We ran HISS on a (110)-oriented surface of neptunium monosulfide (NpS) (No. 225) (9.6 Å film) and found that its calculated energy band gap is 0.00 eV. We ran HSEsol on MAX-phase niobium gallium carbide and found that its electronic density of states near the Fermi level (within about 0.4 eV) is 0.323 states/eV per atom. When the (11-20) surface of MgPbSSe (P-6m2) (8.0 Å film) is calculated with PET-OMat-S (machine-learned potential), the specific surface energy is 0.18 J/m². When a KNaGdTaO5(100) slab (No. 129) (8.5 Å film) is calculated with DFT (PBEsol), the mean nearest-neighbour distance is 2.075 angstrom, the slab thickness between the outermost nuclei is 9.614 angstrom and the smallest interatomic separation is 1.806 angstrom. When a Nb2FeGa3(10-10) slab (No. 194) (13.1 Å film) is calculated with HISS (remark: doubtful: it includes the strain energy of another functional's geometry), the specific surface energy is 1.73 J/m². We ran SG4 on the neutral Te vacancy (site 2 of 2) in palladium ditelluride (PdTe2) (No. 62) (24-atom cell, Te-rich) (remark: doubtful: it includes the strain energy of another functional's geometry) and found that its E_f is 1.61 eV. When Nb2TaV2Al (No. 12) is calculated with PET-MAD-S 1.6 (machine-learned potential), the formation energy per atom is -0.08 eV per atom. When BaAu2 (No. 141) is calculated with DFT (PBEsol), the formation energy per atom is -0.66 eV per atom. When a K2MgGeS4(100) slab (No. 121) (11.4 Å film) is calculated with hybrid DFT (HSE06), the conduction band minimum below the vacuum level is 2.72 eV. When I substituting for Br (5-fold site) in Li2MgBr4 (No. 65) (6.25% I) is calculated with DFT (PBEsol), the calculated max. energy gap near EF is 4.169 eV and the calculated gap between the highest occupied and lowest unoccupied levels is 4.169 eV. When a HfPt2Cu(100) slab (No. 139) (5.9 Å film) is calculated with r²SCAN+SOC (remark: doubtful: it includes the strain energy of another functional's geometry), the specific surface energy is 2.42 J/m². When the (100) surface of Co2Ni8Zn (C2/m) (6.1 Å film) is calculated with PET-OMat-S (machine-learned potential), the specific surface energy is 2.68 J/m². When a neutral Sc vacancy in Sc2NO (R-3m) (28-atom cell) is calculated with DFT (PBEsol), the electronic density of states near the Fermi level (within about 0.4 eV) is 0.227 states/eV per atom. We ran LAK on Li substituting for Mg in MgHgTe2 (No. 156) (1 in 9) and found that its calculated max. energy gap near EF is 0.708 eV and its calculated gap between the highest occupied and lowest unoccupied levels is 0.000 eV. When Sr2SnGe2 (No. 127) is calculated with DFT (PBEsol), the electronic density of states near the Fermi level (within about 0.4 eV) is 0.441 states/eV per atom. We ran DFT (r2SCAN) on In substituting for Ga in Sc2GaAl2N5 (R-3m) (1 in 4) and found that its energy of substitution is 1.35 eV. We ran optB88-vdW on a BaMgAl2Si(100) slab (No. 44) (9.0 Å film) (remark: doubtful: it includes the strain energy of another functional's geometry) and found that its specific surface energy is 0.76 J/m². We ran BEEF-vdW on Ta substituting for W in ScWF6 (No. 225) (1 in 4) (remark: doubtful: a missing or small moment may come from starting with too little spin, or none) and found that its energy of substitution is -3.27 eV. When the (10-10) surface of CdZn2S3 (P31m) (11.7 Å film) is calculated with BLYP+D3, the calculated energy band gap is 2.25 eV. We ran WC on Ta4ZnC2P (No. 187) and found that its electronic density of states near the Fermi level (within about 0.4 eV) is 0.309 states/eV per atom. When the neutral Ni vacancy (next to 6 Cu and 6 Ni) in Ni7Cu2 (No. 162) (27-atom cell, Ni-rich) is calculated with DFT (PBEsol), the E_f is 1.36 eV. When AgRa2ReS2O4 (No. 139) is calculated with DFT (r2SCAN), the crystal density is 7.272 g/cm^3, the mean nearest-neighbour distance is 2.284 angstrom, the a-axis lattice constant is 6.425 angstrom, the c lattice constant is 9.673 angstrom, the mean nearest-neighbour distance of O is 1.851 angstrom and the mean nearest-neighbour distance of S is 2.386 angstrom. We ran hybrid DFT (HSE06) on Hg substituting for In in wolframite indium tantalate (No. 13) (1 in 8) and found that its a-axis lattice constant is 4.850 angstrom, its b lattice parameter is 5.829 angstrom, its c lattice constant is 5.165 angstrom, its mean dopant–neighbour distance over the 6 closest atoms is 2.235 angstrom and its lattice volume change on a per-atom basis is 0.819 %. We ran HSE12s on TaNO (No. 109) and found that its calculated max. energy gap near EF is 2.782 eV and its calculated gap between the highest occupied and lowest unoccupied levels is 2.782 eV. When TaNO (P21/c) is measured, the band gap is 2.5 eV (approximate value).